Computed values

1. slab model of the tetragonal Hf₀.₅Zr₀.₅O₂ (100) surface (P42/nmc, free-standing, 8 cation layers), Miller indices referred to a 3.6 × 3.6 × 5.2 Å cell, alternating Hf and Zr planes, 5 H₂O adsorbed per 37 Å² cell on each surface: r2SCAN+rVV10 (remark: the same calculation in HSE06 missed its lab check; it may have no barrier to the lower form; some molecules are loosely bound and turn easily; sensitive to the arrangement of H; only metastable; the k-mesh can miss a band edge) ionisation potential from the bulk valence band maximum averaged over the two faces 6.01 eV
2. a free-standing (-111) film of 6 cation layers cut from monoclinic (P21/c) Hf0.5Zr0.5O2, Hf and Zr in alternate planes, bare, doped with 1 Mg for Hf and 1 O vacancy per 44 Å² cell, dopants in the outermost cation layer: r2SCAN+rVV10 (remark: not checked against measurements; the k-mesh can miss a band edge) IP (surface near the dopants) 6.57 eV, ionization energy at the surface far from the dopants 6.83 eV, EA (surface nearest the dopants) 2.62 eV, E_EA at the face opposite the dopant side 2.88 eV, calculated VBM–CBM gap (counting any surface states) 3.95 eV
3. a free-standing (111) film of 6 cation layers cut from polar orthorhombic (Pca21) ZrO2, polar axis c, with 1 × (OH⁻ added on the positive face and H⁺ added on the negative face), doped with 2 Y for Zr and 1 O vacancy per 46 Å² cell, dopants in the outermost cation layer at the polarization's negative face: one-shot HSE06 on r2SCAN+rVV10 orbitals and geometries (remark: not checked against measurements; includes a lasting rearrangement of the host; sensitive to the arrangement of H; the k-mesh can miss a band edge) ionization potential (IP) on the positive-polarization side 7.29 eV, IP (P⁻ surface) 6.13 eV, electron affinity (positive polarization face) 2.06 eV, depth of the conduction band minimum below the vacuum level of the negative polar face 0.91 eV, calculated VBM–CBM gap (counting any surface states) 5.22 eV
4. freestanding (101)-oriented monoclinic HfO₂ (P21/c) thin film with a thickness of 8 cation layers, each surface carrying 3 added H₂O per 41 Å²: one-shot HSE06 on r2SCAN+rVV10 orbitals and geometries (remark: this method missed its lab check; sensitive to the arrangement of H; the k-mesh can miss a band edge) ionisation potential from the bulk valence band maximum averaged over the two faces 6.81 eV
5. free-standing (010) slab of polar orthorhombic (Pca21) HfO₂ with 6 cation layers, polar axis c, 2×1 cell, bare, doped with 2 Y for Hf and 1 O vacancy per 53 Å² cell, dopants in the second cation layer at the face with the higher vacuum level before doping: r2SCAN+rVV10 (remark: not checked against measurements; the k-mesh can miss a band edge) ionization potential, face with the higher vacuum level before doping 7.69 eV, I_P at the lower-vacuum-level face (pre-doping) 8.15 eV, EA on the side with the higher vacuum level before dopant incorporation 3.37 eV, electron affinity on the side that had the lower vacuum level in the undoped film 3.83 eV, calculated VBM–CBM gap (counting any surface states) 4.32 eV
6. freestanding (100)-oriented film of SnO₂ in the α-PbO₂ structure (Pbcn, 3 cation layers thick), clean slab, indexed to a 4.7 × 5.7 × 5.2 Å bulk cell: HSE06 on r2SCAN+rVV10 geometries (remark: not checked against measurements; the k-mesh can miss a band edge) energy from the valence band maximum to the vacuum level (average of both surfaces) 9.09 eV, mean electron affinity of the two faces 6.21 eV, calculated VBM–CBM gap (counting any surface states) 2.87 eV